Calculated properties

Ta(CH3O)(NH)(a) + H(a) → Ta(NH)(a) + CH3OH(a) on an ε-TaN(10-11) slab terminated by N atoms by RPBE//rev-vdW-DF2 (remark: this method puts whole depositions too far uphill) -> reaction energy relative to isolated adsorbed species, without coadsorbate interactions 2.23 eV
organosilica glass (SiCOH) with Si:CH3 = 3:2 (model composition Si27C18O45H54), reaction Si-CH3 + H2S → Si-SH + CH4 of one molecule with one Si-CH3 bond, for one representative 1.84 Å Si–C bond, attacked Si coordinated by 3 O and 1 C, leaving C by 3 H and 1 Si, at 111°, 111° and 111° to the breaking bond by r2SCAN+rVV10 (remark: this method missed its lab check on reaction energies; the glass is a bond-switching model) -> reaction energy (relative to the gas-phase molecule and pristine glass, by-product in the gas phase, negative if exothermic) -0.66 eV
AlN(0001) with 75% of the surface Al atoms bearing NH2 and 25% bearing NH3, reaction N-H* + Mo(MeCp)(CO)2(NO) → N-Mo(CO)2(NO)* + MeCpH (Mo(MeCp)(CO)2(NO) = dicarbonyl(methylcyclopentadienyl)(nitrosyl)molybdenum), 1.00 nm² supercell by optB88-vdW//r2SCAN+rVV10 (remark: not checked against measurements; the gaseous product is hardly bound there; the polar slab has an unscreened field) -> ΔE, separated reactants → adsorbed products 1.82 eV
loss of one H atom from adsorbed CHNH2 to the Ir(111) surface, leaving CNH2* and H* by RPBE//rev-vdW-DF2 (remark: not checked against measurements) -> reaction energy relative to isolated adsorbed species, without coadsorbate interactions -0.33 eV
amorphous SiO2 with 4.1 OH/nm², reaction O-H* + (O)2Zr(NMe2)2* → (O)3Zr(NMe2)* + HNMe2 (later ligand exchange; following O-H* + Zr(NMe2)4 → O-Zr(NMe2)3* + HNMe2 and then O-H* + O-Zr(NMe2)3* → (O)2Zr(NMe2)2* + HNMe2; the grafted Zr is bonded to two O of the surface), 1.45 nm² surface cell by RPBE//r2SCAN+rVV10 (remark: not checked against measurements; one patch of a glass that a learned potential made) -> E_rxn to the isolated products, best site sampled -0.36 eV
the reaction N2H4* + Cl* → NH2NH* + HCl* on Ni(111) by RPBE//rev-vdW-DF2 (remark: not checked against measurements) -> reaction energy relative to isolated adsorbed species, without coadsorbate interactions 1.05 eV
elementary step *HF → *F + *H on Mo(110) by rev-vdW-DF2 (remark: not checked against measurements) -> reaction energy relative to isolated adsorbed species, without coadsorbate interactions -1.68 eV
Hacac* → acac* + H* on the Cu(111) surface, Hacac: acetylacetone (enol), acac: acetylacetonate by RPBE//rev-vdW-DF2 (remark: not checked against measurements) -> reaction energy relative to isolated adsorbed species, without coadsorbate interactions 0.43 eV
the reaction Al(N(CH3)2)2(CH3)* → Al(N(CH3)2)2* + CH3* on Al-terminated γ-TiAl(110) by optB88-vdW//rev-vdW-DF2 (remark: this method puts whole depositions too far uphill) -> reaction energy relative to isolated adsorbed species, without coadsorbate interactions 0.36 eV
Ru(0001) + 1.0 F nm⁻² (terrace), etch step *RuOF + *F → RuOF2(g) (the Ru is an adatom, and takes F from the terrace), 1.01 nm² surface cell by rev-vdW-DF2//r2SCAN+rVV10 (remark: not checked against measurements; its electronic state is in doubt; the open-shell product is less sure) -> ΔE to the separated products 4.52 eV, energy change on desorption of the gaseous product 4.37 eV
Si(100)-(2×1):F with one F per dimer atom, etch step (*Si)CF3 → *SiF + CF2(g) (CF2 leaving; once the site has reacted with 2 F2; C in place of the reacting Si atom), 1.18 nm² surface cell by r2SCAN+rVV10 (remark: this method missed its lab check on desorption; may include the relief of strain in an etched pit; other bonds change too) -> energy change on reaction to the separated products 1.40 eV, E_des of the gaseous product 0.41 eV
hydrogenated amorphous silicon carbonitride (a-SiCN:H, 21 at.% H, Si46N32C26H28 cell), reaction Si-C + HF → Si-F + H-C of one molecule with one Si-C bond, lowest of all such bonds tested by r2SCAN+rVV10 (remark: this method missed its lab check on reaction energies; the glass is a bond-switching model; this glass's gap and easiest reactions may be those of defects) -> ΔEr with respect to the isolated gas molecule and the empty glass host (exothermic if < 0) -2.38 eV
reaction Si3H8* → SiH3SiH2* + SiH3* on Si-terminated C54-TiSi2(111) precovered with 8.8 Br per nm², surface cell area 1.36 nm² by r2SCAN+rVV10//rev-vdW-DF2 (remark: not checked against measurements; the surface itself rearranges; the layer rearranges into a lower form than its reference; it may split as it lands; the layer rearranges into a higher form than its reference, and a lower one may exist; an adsorbed state may be short-lived; the layer has a lower arrangement that the search missed; the search may have missed a lower arrangement of the layer; may include a further rebuilding of the surface; the layer is metastable) -> reaction energy relative to isolated adsorbed species, without coadsorbate interactions 1.23 eV
CH3N(CH2)NH2_ads → CH3NCH2_ads + NH2_ads on Mo2N(001) (β phase, Mo/N surface termination) by rev-vdW-DF2 (remark: not checked against measurements) -> reaction energy relative to isolated adsorbed species, without coadsorbate interactions -1.97 eV
amorphous Ta2O5 with 4.7 OH/nm², reaction O-H* + MoO2Cl2 → O-MoOCl2(OH)*, 1.27 nm² supercell by ωB97M-V//r2SCAN+rVV10 (remark: not checked against measurements; one patch of a glass that a learned potential made; other bonds change too; the slab has a lower form) -> E(adsorbed products) − E(separated reactants), with the surface annealed -1.69 eV
amorphous Al2O3 with 7.2 OH/nm², reaction O-H* + MoCl5 → O-MoCl4* + HCl at a full inhibitor layer of methanethiol (bound by MeSH + OH* → CH3S* + H2O; 4.5 per nm²), less one molecule per cell,, 1.11 nm² supercell by rev-vdW-DF2//r2SCAN+rVV10 (remark: not checked against measurements; one patch of a glass that a learned potential made; the slab has a lower form) -> energy of the separated products relative to the separated reactants -0.27 eV